First-principles data

compound & space group & case & method & remark & result & experiment \\
\hline
wet-chemical oxidation of the Si-H bond in a SiH(SiH$_3$)$_2$-H cluster representing silicon by aqueous HO$_2$⁻ & - & 1 further explicit water, etchant at 1 mol/L, multistep oxidation & DLPNO-CCSD(T)/CBS//B3LYP-D4 plus ωB97M-V/SMD solvation & this method missed its lab check; the change with temperature is unreliable; with so few waters the separated reactants lie too high, so the etchant seems too reactive & log10 of the Eyring rate per bond in s⁻¹ (80 °C, 1 mol/L of etchant) 2.9 & - \\
(0001)-oriented β-Si$_3$N$_4$ capped with F and NH at respective areal densities of 6.0 and 6.0 per nm² & - & etch step (*N)2(*NH)SiF + HCl(g) → (*N)2SiClF···*NH2 (HCl adding across the Si-N back bond (to *NH)), simulation box with 1.50 nm² in-plane area & HSE06-D3(BJ)//r2SCAN+rVV10 & r2SCAN+rVV10 missed its lab check on barriers & activation barrier (from the adsorbed state) 1.33 eV; transition-state energy (relative to the separated reactants) 1.05 eV; reverse barrier 0.25 eV; overall barrier (largest rise from any state to a later one) 1.33 eV & - \\
In-Ga-O in the amorphous phase (In:Ga at. ratio 1:5) & - & Ga atom (bonded to 4 O; to 5 O without the defect; 3.42 Å from the defect) at an O vacancy holding one H (charge +1; as H on metal; the missing O was bonded to 1 In and 3 Ga; nearest metals Ga at 2.0 Å, In at 2.3 Å, Ga at 2.4 Å, Ga at 2.9 Å and In at 3.6 Å) & LAK on r2SCAN geometries & such values missed their lab check; a learned potential made the glass & quadrupole coupling C_Q of ⁷¹Ga -27.1 MHz & - \\
tetragonal Pd$_5$GaP & P4/mmm, no. 123 & - & r2SCAN meta-GGA & the lattice has imaginary phonons at 295 K in one or more functionals & lattice constant a 3.898 Å; lattice constant c 6.796 Å & a = 3.871, c = 6.735 Å (tetragonal) \\
neutral Ar atom interacting with a neutral W atom in vacuum & - & lowest-energy electronic state found & scalar-relativistic r2SCAN & - & highest occupied orbital energy (0.7 Å apart) -4.91 eV; highest occupied orbital energy (0.8 Å apart) -5.26 eV; highest occupied orbital energy (0.9 Å apart) -4.80 eV; highest occupied orbital energy (1 Å apart) -4.47 eV; highest occupied orbital energy (1.1 Å apart) -4.42 eV; highest occupied orbital energy (1.2 Å apart) -4.02 eV & - \\
neutral Ne atom interacting with a neutral Cd atom in vacuum & - & lowest-lying state found, central collision (b = 0), energy in the centre-of-mass frame & scalar-relativistic Hartree-Fock & not checked against measurements & distance of closest approach (at 1 eV) 2.194 Å; distance of closest approach (at 3 eV) 1.826 Å; distance of closest approach (at 10 eV) 1.502 Å; distance of closest approach (at 30 eV) 1.246 Å; distance of closest approach (at 100 eV) 0.966 Å; distance of closest approach (at 300 eV) 0.715 Å & - \\
cubic CoSi$_2$ & Fm$\bar{3}$m, no. 225 & CaF2 prototype, tensile axis ∥ [111], all other σ$_{ij}$ = 0 & r2SCAN meta-GGA & the structure may change to another form before the highest stress & transverse strain (perpendicular to the load and to [1-10], at 9.4% tensile strain) -2.8 %; transverse strain (perpendicular to the load and to [1-10], at 10% tensile strain) -3.0 %; transverse strain (perpendicular to the load and to [1-10], at 12.5% tensile strain) -3.5 %; transverse strain (perpendicular to the load and to [1-10], at 15% tensile strain) -3.9 %; transverse strain (perpendicular to the load and to [1-10], at 17.5% tensile strain) -4.3 %; transverse strain (perpendicular to the load and to [1-10], at 20% tensile strain) -4.6 % & - \\
m-ZrO$_2$ (P21/c) & - & coherent with the (101) plane of the polar phase at +3% biaxial strain, in its own most stable orientation & DFT (PBEsol) & not checked against measurements & mean static permittivity (at fixed strain) 21.0; static permittivity normal to the film (at fixed strain, with its long axis at about 45° to the film's normal, its twofold axis in the film's plane and the normal within its obtuse angle) 22.1; mean optical permittivity 5.44; lowest principal static permittivity (at fixed strain) 17.5; middle principal static permittivity (at fixed strain) 21.5; highest principal static permittivity (at fixed strain) 23.8 & - \\
gaseous TaCl5(PMe3) & - & name: pentachloro(trimethylphosphine)tantalum & binary-encounter-Bethe (BEB) theory on Hartree-Fock orbitals with an ωB97M-V threshold & not checked against measurements; Hartree-Fock's electronic state may differ from DFT's & electron-impact ionization rate coefficient (Maxwellian electrons, kT = 2 eV) 4.7e-16 m³/s; electron-impact ionization rate coefficient (Maxwellian electrons, kT = 3 eV) 4.7e-15 m³/s; electron-impact ionization rate coefficient (Maxwellian electrons, kT = 5 eV) 3.5e-14 m³/s; electron-impact ionization rate coefficient (Maxwellian electrons, kT = 10 eV) 2e-13 m³/s & - \\
gas-phase abstraction Pt(CH3)2(cod) + OH → Pt(cyclo[CH2CH2CHCHCH2CHCHCH])(CH3)2 + H2O & - & cod: 1,5-cyclooctadiene & PW6B95-D3(BJ)//ωB97X-D3(BJ) & the same calculation in ωB97M-V missed its lab check on activation energies & activation enthalpy at 298 K (from separated reactants, doublet path) -25.9 kJ/mol & - \\
OH-terminated amorphous SiO$_2$ (4.1 OH nm⁻²) & - & N atom (bonded to 3 C; one of 2 alike) of intact adsorbed 1,3-dimethylimidazol-2-ylidene, adsorbed at a surface density of 0.69 × 10¹⁴ per cm² & r2SCAN ΔSCF on r2SCAN+rVV10 geometries & not checked against measurements; one small patch, and a learned potential made the glass; the surface is metastable, as it has a lower form; at best metastable, as a reacted form is lower & core-level N 1s binding-energy shift (relative to N bonded to 3 C in gaseous IMe) 1.40 eV; initial-state part of the N 1s shift (relative to N bonded to 3 C in gaseous IMe) 2.16 eV; final-state (screening) part of the N 1s shift (relative to N bonded to 3 C in gaseous IMe) -0.76 eV & - \\
gas-phase reaction BH2(NMe2) → BH2 + NMe2 & - & - & PBE0-D3(BJ) & not checked against measurements & bond dissociation enthalpy at 298 K 542.0 kJ/mol; reaction entropy at 298 K and 1 bar 184 J/(mol K) & - \\
the gas-phase reaction In(NEt2)3 + H2S → In(NEt2)2(SH) + HNEt2 & - & - & PBE0-D3(BJ)//ωB97M-V & not checked against measurements; the reactants first form a complex; the barrier from the reactants' complex may be much higher & activation enthalpy at 298 K (one step, from separated reactants) -38.2 kJ/mol & - \\
dimerized 2×1 (100) surface of Si$_{0.5}$Ge$_{0.5}$ with one hydrogen atom chemisorbed on each dimer atom & - & band of the Si-H stretch of SiH bonded to three Ge (one mode per cell) at the reacting site before the step Si-H* + HfCl4 → Si-HfCl3* + HCl, computational cell 1.2 nm² in area & rev-vdW-DF2 & one random arrangement of the alloy & mean length of the stretching bonds 1.505 Å & - \\
zinc-blende InAs & F-43m & Ba on In's site, with the pure elements as reservoirs & HSE06 hybrid DFT & not checked against measurements & formation energy with Fermi level at valence band top (charge 0) 0.82 eV & - \\
neutral P atom interacting with a neutral Fe atom in vacuum & - & zero of energy at infinitely separated atoms, lowest electronic state obtained & scalar-relativistic LDA & not checked against measurements & interaction energy (1.8 Å apart) -3.500 eV; interaction energy (2 Å apart) -3.780 eV & - \\
a-TiO$_2$ & - & reaction Ti-O + H2O → Ti-OH + H-O of one molecule with one Ti-O bond, for cleavage of one 1.92 Å bond selected for a low transition-state energy, where the attacked Ti has 5 O neighbors and the departing O has 3 Ti neighbors, with angles of 105° and 114° to the bond at that O & r2SCAN on r2SCAN+rVV10 geometries & barely checked against measurements; a learned potential made the glass; other bonds change too; probably about 0.2 eV too low, to judge by coupled cluster on molecules; the search is unsure in glasses with a metal; the attacked bond doesn't fully break & transition-state energy (relative to the free gas and the empty glass) -0.17 eV; activation barrier (from the molecule's lowest state beside the bond) 0.58 eV & - \\
a single Cu adatom at a close-packed step, with Ti in every second site of its edge, of Cu(100) & - & - & DFT (PBEsol) & the added element's arrangement is assumed & distance to the nearest Cu atom (at the step's foot) 2.38 Å; Bader charge (at the step's foot) -0.07 e; magnitude of its Hirshfeld spin moment (at the step's foot) 0.01 μB & - \\
gaseous Ir(thd) & - & name: (2,2,6,6-tetramethyl-3,5-heptanedionato)iridium & binary-encounter-Bethe (BEB) theory on Hartree-Fock orbitals with an ωB97M-V threshold & not checked against measurements; Hartree-Fock's electronic state may differ from DFT's & peak total electron-impact ionization cross section 36.3 Å²; electron energy at the peak of the ionization cross section 77 eV & - \\
lone yttrium atom on a free-standing one-layer 1H-MoSe$_2$ membrane with one vacant Se column (two Se atoms missing) & - & - & rev-vdW-DF2 on r2SCAN+rVV10 geometries & not checked against measurements; leaving the opening costs more & barrier to pass through the sheet from where it lands 2.77 eV & - \\
amorphous In-Ga-Zn oxide (In:Ga:Zn = 5:1:3) & - & O atom (bonded to 2 In and 1 Ga; 3.18 Å from the defect) at an O vacancy (charge +2; the missing O was bonded to 1 In, 1 Ga and 2 Zn; nearest metals Zn at 2.0 Å, Zn at 2.3 Å, In at 2.6 Å, Ga at 2.9 Å and Ga at 3.2 Å) & r2SCAN meta-GGA & such values missed their lab check; a learned potential made the glass; includes a lasting rearrangement of the glass & quadrupole coupling C_Q of ¹⁷O 3.88 MHz; field-gradient asymmetry η 0.62 & - \\
cubic BAs & F$\bar{4}$3m, no. 216 & N substitutional on As, neutral charge state & DFT (PBEsol) & - & distance from N to B (the 4 nearest B) 1.71 Å; stretching force constant between N and B (the 4 nearest B) 2.7 eV/Å² & - \\
monoclinic HfO$_2$ & - & C substitutional on O, on O bonded to 3 Hf at 2.08 Å on average, magnetization 0 μB per cell at charge +4 and 1 μB per cell at charge +3, not the lowest-energy form at charge +4 & HSE06 hybrid DFT & it has rearranged away from the named sites & transition level above valence band (+4/+3) 2.40 eV; transition level below conduction band (+4/+3) 3.32 eV & - \\
AlN & - & O–vacancy complex (O$_{\mathrm{N}}$–Vac$_{\mathrm{Al}}$), charge +1, spin 3/2, about Cs symmetry, nucleus: Al with 4 N at 1.87 to 1.89 Å, 1.89 Å from the atom with the most spin & PBEsol on HSE06 geometries & a state with opposed spins is lower; the ground state is unsure & quadrupole coupling eQVzz/h of ²⁷Al 3.71 MHz; net spin on the atom (in its Voronoi cell) 0.002 electrons & - \\
ZnTe & - & - & PBEsol (partly with r2SCAN force constants) + Boltzmann transport (3- and 4-phonon scattering) & well above measurements, though those samples conduct poorly & lattice thermal conductivity at 300 K (isotopically pure) 22.7 W/(m K) & - \\
diamond-cubic Ge & Fd-3m & O on Ge's site, at the measured lattice, charge -2, Cs symmetry, local vibrational mode: the highest of 2, an asymmetric Ge-O-Ge stretch & r2SCAN meta-GGA & - & isotope shift of the harmonic wavenumber (¹⁸O in place of ¹⁶O at the defect's O) -35.5 cm-1 & - \\
pristine NiSi(010) in the Pnma setting with b as the smallest lattice parameter & - & C atom (bonded to N and 2 C) of intact adsorbed aniline, adsorbed at a surface density of 0.89 × 10¹⁴ per cm² & r2SCAN ΔSCF on r2SCAN+rVV10 geometries & not checked against measurements; the thin slab distorts; the surface is metastable, as it has a lower form & core-level C 1s binding-energy shift (relative to C bonded to N and 2 C in gaseous aniline, after adding the adsorbate-free surface's work function) -0.96 eV; initial-state part of the C 1s shift (relative to C bonded to N and 2 C in gaseous aniline, after adding the adsorbate-free surface's work function) 2.60 eV; final-state (screening) part of the C 1s shift (relative to C bonded to N and 2 C in gaseous aniline, after adding the adsorbate-free surface's work function) -3.56 eV & - \\
SiH* on Ru(10$\bar{1}$1) & - & slab area 0.93 × 10⁻¹⁴ cm² per cell & rev-vdW-DF2 & - & mean formation energy per adsorbate (1.1 per nm², against SiH4(g) and H2(g)) -2.40 eV; mean formation energy per adsorbate (4.3 per nm², against SiH4(g) and H2(g)) -2.35 eV; mean formation energy per adsorbate (7.6 per nm², against SiH4(g) and H2(g)) -2.27 eV; mean formation energy per adsorbate (8.6 per nm², against SiH4(g) and H2(g)) -2.16 eV; mean formation energy per adsorbate (9.7 per nm², against SiH4(g) and H2(g)) -2.10 eV; mean formation energy per adsorbate (11.9 per nm², against SiH4(g) and H2(g)) -1.91 eV & - \\
amorphous InGaZnO$_4$ with a low mass density of 5.53 g cm⁻³ & - & O atom (neighbours Zn at 1.88 Å (which has 4 O), In at 2.07 Å (4 O), In at 2.18 Å (5 O); 3.01 Å from the defect) at an O vacancy holding one H (charge 0; as H on metal; the missing O was bonded to 4 In; nearest metals In at 2.1 Å, In at 2.2 Å, In at 2.6 Å, In at 2.7 Å and Ga at 3.6 Å) & HSE06 on r2SCAN geometries & a learned potential made the glass; this form is never the stable one in HSE06 & net s spin on the atom (in its PAW sphere) 0.003 electrons; net p spin on the atom (in its PAW sphere) 0.053 electrons & - \\
Nb3Te & Pm-3n & r2SCAN structure & r2SCAN + SOC & - & product ρλ of resistivity and mean free path (constant mean free path) 13.0 ×10⁻¹⁶ Ω m² & - \\
dissociation of gaseous HfCl(NH$_3$)⁻ into HfCl⁻ and NH$_3$ & - & - & ωB97M-V//ωB97X-D3(BJ) & not checked against measurements; a ground state's spin is unsure; more diffuse functions might bind the anion more & dissociation energy at 0 K 0.84 eV & - \\
uncovered (0001) face of cobalt & - & surface Co atom (bonded to 9 Co, and to Ga of the adsorbate; level with the adsorbate-free surface's top heavy atom; one of 3 alike) beside reacted GaEt3 (split into C4H10Ga (on Co) and C2H5 (on Co)), adsorbed at a surface density of 1.19 × 10¹⁴ per cm² & PBEsol ΔSCF on r2SCAN+rVV10 geometries & its lab check passed, but had no case like this; its calibration, in a metal, may not carry over; other products may be lower; about the mean of a spin-split line & core-level Co 2p3/2 binding energy (from the Fermi level, calibrated to one measured line) 778.19 eV & - \\